Simulation summary

Compound, Space group, Theory, Average QTAIM atomic volume of Hg [Å³], Average QTAIM atomic volume of Cd [Å³], Average QTAIM atomic volume of Ge [Å³], Average QTAIM atomic volume of O [Å³]
orthorhombic HgCdGeO₄, Cmcm, r²SCAN, 19.2, 14.1, 7.8, 13.5